Computed values

Formula, Symmetry, System, Method, Remark, net magnetization [μB per atom]
CrO4Pb, Cmmm, -1% biaxial strain in the (001) plane, DFT-PBEsol, -, 0.33
Cr2Mo2O9Sr, I4/mmm, -, DFT-r2SCAN, -, 0.53
Hf3VSSe7, -, "sheet, on the lattice of Hf3ZrSSe7", DFT-PBEsol, -, 0.09
MnNiP, P-62m, +2.4% biaxial strain in the (10-10) plane, rSCAN, -, 1.01
Ag3CrNi3O8, R-3m, -, DFT-r2SCAN, -, 0.33
BaO2SV, Pmm2, +0.75% uniaxial strain along [010], DFT-PBEsol, -, 0.16
Fe3Li4O16Ti5, Cm, -, DFT-r2SCAN, -, 0.15
CoCr2Ga, Fm-3m, -, DFT-PBE, -, 1.48
CMo2N3Ti2, P3m1, -, DFT-PBEsol, -, 0.10
N2VZr, P4/mmm, on the lattice of ZrNbN2, DFT-r2SCAN, doubtful, 0.55
Cr3Li2O8W, Cmc2_1, -, DFT-r2SCAN, -, 0.14
VS2, -, "sheet, -2.4% biaxial strain in its plane", DFT-r2SCAN, doubtful, 0.21
MoO8V3, C2/m, "+1.5% biaxial strain in the (001) plane, other dimensions held", DFT-PBEsol, -, 0.35
H3Ru, R-3c, at 12 GPa, WC, -, 0.00
Co2Si, Pnma, -, DFT-PBE, -, 0.23
Ba2CoF10Mg2, C2/m, -, DFT-r2SCAN, -, 0.00